Calculations on CoPt [C2/m] with DFT-r2SCAN yield an unscreened free-carrier plasma energy ħω_p of 6.07 eV, a smallest principal Drude plasma energy ħω_p of 5.57 eV, a plasmonic FOM (−Re ε/Im ε) at 633 nm of 0.45, a solar absorptivity of the opaque material of 31 %, a visible light transmittance of a 10 nm film of 17 % and a spectral width of the hyperbolic regime of 0.00 eV.
Calculations on Zr₂Au [C2/m] with DFT-r2SCAN yield an unscreened free-carrier plasma energy ħω_p of 3.29 eV, a smallest principal Drude plasma energy ħω_p of 3.00 eV, an energy of the lowest-lying plasmon of 13.61 eV, a plasmonic FOM (−Re ε/Im ε) at 633 nm of 0.08, a solar absorptivity of the opaque material of 41 % and a visible light transmittance of a 10 nm film of 22 %.
Calculations on Ni₂Au [Fd3̄m] with DFT-r2SCAN yield an unscreened free-carrier plasma energy ħω_p of 5.62 eV, a plasmonic FOM (−Re ε/Im ε) at 633 nm of 0.47, a solar absorptivity of the opaque material of 33 %, a visible light transmittance of a 10 nm film of 27 % and an avg. Im ε_inter for λ from 800 to 2500 nm of 38.
Calculations on Ba3Pd2Zn3 [Cmcm] with DFT-r2SCAN yield an unscreened free-carrier plasma energy ħω_p of 2.56 eV, a smallest principal Drude plasma energy ħω_p of 1.89 eV, an energy of the lowest-lying plasmon of 6.86 eV, a plasmonic FOM (−Re ε/Im ε) at 633 nm of 0.51, a solar absorptivity of the opaque material of 40 % and a visible light transmittance of a 10 nm film of 35 %.
Calculations on RbAu₄In₂ [I4/mcm] with DFT-r2SCAN yield an unscreened free-carrier plasma energy ħω_p of 4.86 eV, a smallest principal Drude plasma energy ħω_p of 3.92 eV, an energy of the lowest-lying plasmon of 8.69 eV, a plasmonic FOM (−Re ε/Im ε) at 633 nm of 0.28, a solar absorptivity of the opaque material of 33 % and a visible light transmittance of a 10 nm film of 35 %.
Calculations on Ca3Pt4Si4 [Immm] with DFT-r2SCAN yield an unscreened free-carrier plasma energy ħω_p of 4.17 eV, a smallest principal Drude plasma energy ħω_p of 2.83 eV, an energy of the lowest-lying plasmon of 15.70 eV, a plasmonic FOM (−Re ε/Im ε) at 633 nm of 0.73, a solar absorptivity of the opaque material of 38 % and a visible light transmittance of a 10 nm film of 43 %.
Calculations on TiNbSi [Pnma] with DFT-r2SCAN yield an unscreened free-carrier plasma energy ħω_p of 3.03 eV, a smallest principal Drude plasma energy ħω_p of 2.48 eV, an energy of the lowest-lying plasmon of 19.22 eV, a solar absorptivity of the opaque material of 43 %, a visible light transmittance of a 10 nm film of 21 % and a spectral width of the hyperbolic regime of 0.00 eV.
Calculations on NbRhGe [Pnma] with DFT-r2SCAN yield an unscreened free-carrier plasma energy ħω_p of 1.63 eV, a smallest principal Drude plasma energy ħω_p of 1.45 eV, an energy of the lowest-lying plasmon of 21.78 eV, a solar absorptivity of the opaque material of 42 %, a visible light transmittance of a 10 nm film of 18 % and a spectral width of the hyperbolic regime of 0.00 eV.